crystal & space group & case & theory & maximum p-type power factor at 600 K (τ = 10 fs) [μW/(cm K²)] & maximum p-type power factor along the best axis at 600 K (τ = 10 fs) [μW/(cm K²)] & best-to-worst-axis S²σ ratio at 600 K, at the hole concentration that maximizes the best-axis S²σ \\
\hline
Na$_3$P & P2$_1$3 & temperature: 600, bands: hse06, doping: 21 & Boltzmann transport at a constant relaxation time (r²SCAN's bands fitted to HSE06's, with spin-orbit coupling) & 73.3 & 73.3 & 1.0 \\
Zn2GeSiN4 & I-4 & temperature: 600, bands: hse06, doping: 21 & Boltzmann transport at a constant relaxation time (r²SCAN's bands fitted to HSE06's, with spin-orbit coupling) & 80.1 & 83.5 & 1.1 \\